First-principles data

HSE run on Ca2SeTe in P4/mmm, tetragonal, substitutional As impurity at the Se site (As(Se)), 10% As substitution finished: calculated max. energy gap near EF = 1.331 eV, calculated HOMO-LUMO energy gap ΔEHL = 0.874 eV, net magnetic moment of the simulation cell (spin only) = 1 μ_B
r²SCAN run on CoNi2Se4 in C2/m, monoclinic finished: unit-cell parameter a = 11.89 angstrom, b-axis lattice constant = 3.574 angstrom, c-axis lattice parameter = 6.119 angstrom, mass density = 7.166 g/cm3, mean distance to the closest neighbouring atom = 2.388 angstrom, β angle of the conventional unit cell = 118.7 degrees
rVV10 run on Hf3TiS3Se5 in Pm, monoclinic finished: mean atomic volume = 24 Å³/atom
HSE run on NbS in P3m1, Ag substituting for Nb, 1 in 18 finished: density of states N(E) averaged over approximately EF ± 0.4 eV = 0.455 states/eV per atom